Ti2WNiSi4 [Pm], -1% equibiaxial strain in (100) by DFT (PBEsol) → distance from Ni to its farthest first-shell neighbor 2.911 Å, lattice strain Δd/d0 of the (100) planes 1.344 %
Be2NiZnAl2 [Pm], at a pressure of 4 GPa by DFT (PBE) → distance from Ni to its farthest first-shell neighbor 2.626 Å, ΔV/V -4.011 %
MgY2NiAg [Cmmm], +4.5% equibiaxial strain in (100) by DFT (PBEsol) → distance from Ni to its farthest first-shell neighbor 3.205 Å, lattice strain Δd/d0 of the (100) planes -3.807 %
TaNbNi2Al4 [Cm], +2.25% equibiaxial strain in (001) by DFT (PBEsol) → distance from Ni to its farthest first-shell neighbor 2.939 Å, lattice strain Δd/d0 of the (001) planes -2.997 %
Fe7Ni [C2/m], +2% equibiaxial strain in (001) by DFT-LDA → distance from Ni to its farthest first-shell neighbor 2.443 Å, lattice strain Δd/d0 of the (001) planes -1.150 %
NiCo2B [Pnma] by DFT (PBEsol) → distance from Ni to its farthest first-shell neighbor 2.022 Å
Li2NiAlO4 [C2/m], +1.5% equibiaxial strain in (001) by DFT (PBEsol) → distance from Ni to its farthest first-shell neighbor 1.986 Å, lattice strain Δd/d0 of the (001) planes -0.939 %
PtNiSi2 [Pmn21] by DFT (PBEsol) → distance from Ni to its farthest first-shell neighbor 2.790 Å
Fe2CoNi [Pmmm], +3% equibiaxial strain in (100) by DFT (PBEsol) → distance from Ni to its farthest first-shell neighbor 2.572 Å, lattice strain Δd/d0 of the (100) planes -2.053 %
Ni2Cu3Al [Pm], -2.4% biaxial strain in the (001) plane by DFT (PBE) → distance from Ni to its farthest first-shell neighbor 2.641 Å, lattice strain Δd/d0 of the (001) planes 1.699 %
RhCo4Ni [Cm], +1% equibiaxial strain in (001) by DFT (PBE) → distance from Ni to its farthest first-shell neighbor 2.605 Å, lattice strain Δd/d0 of the (001) planes -0.941 %
Pt7Ni [P2/m], +1% biaxial strain in the (001) plane by DFT (PBEsol) → distance from Ni to its farthest first-shell neighbor 2.772 Å, lattice strain Δd/d0 of the (001) planes -1.025 %
IrNiSi2 [Pmm2], +2% equibiaxial strain in (001) by DFT (PBEsol) → distance from Ni to its farthest first-shell neighbor 2.964 Å, lattice strain Δd/d0 of the (001) planes -1.395 %
Ti2PtNiSi2 [Pmn21], -0.75% equibiaxial strain in (010) by DFT (PBEsol) → distance from Ni to its farthest first-shell neighbor 2.885 Å, lattice strain Δd/d0 of the (010) planes 0.663 %
Fe2CoPdNi4 [Pmmm], -0.75% uniaxial strain along [010] by DFT (PBEsol) → distance from Ni to its farthest first-shell neighbor 2.556 Å, average transverse strain 0.264 %
Au2Ni3Sn2 [Cm], -2.4% uniaxial strain along [010] by DFT (PBE) → distance from Ni to its farthest first-shell neighbor 2.790 Å, average transverse strain 1.020 %
W4FeNiB4 [C2/m], -3% equibiaxial strain in (100) by DFT (PBEsol) → distance from Ni to its farthest first-shell neighbor 2.061 Å, lattice strain Δd/d0 of the (100) planes 2.475 %
Ni4B3 [C2/c], +1% equibiaxial strain in (001) by DFT-LDA → distance from Ni to its farthest first-shell neighbor 2.228 Å, lattice strain Δd/d0 of the (001) planes -0.939 %
NiAuSn8 [C222], +1.2% equibiaxial strain in (100) by DFT (PBEsol) → distance from Ni to its farthest first-shell neighbor 2.719 Å, lattice strain Δd/d0 of the (100) planes -0.752 %
NiAl2 [C2/m], -1.5% equibiaxial strain in (001) by DFT (PBEsol) → distance from Ni to its farthest first-shell neighbor 2.815 Å, lattice strain Δd/d0 of the (001) planes 1.334 %
FePtPdNi [P2/m], +4.5% [100] uniaxial strain by DFT (PBEsol) → distance from Ni to its farthest first-shell neighbor 2.704 Å, average transverse strain -1.202 %
Fe2CoNiB2 [Pma2], +0.5% equibiaxial strain in (001) by DFT (PBEsol) → distance from Ni to its farthest first-shell neighbor 2.677 Å, lattice strain Δd/d0 of the (001) planes -0.400 %
PdNiGe2 [Pmn21], +1% [001] uniaxial strain by DFT (PBE) → distance from Ni to its farthest first-shell neighbor 2.942 Å, average transverse strain -0.351 %
orthorhombic nickel germanide [Pnma], -0.8% [100] uniaxial strain by DFT (PBEsol) → distance from Ni to its farthest first-shell neighbor 2.778 Å, average transverse strain 0.302 %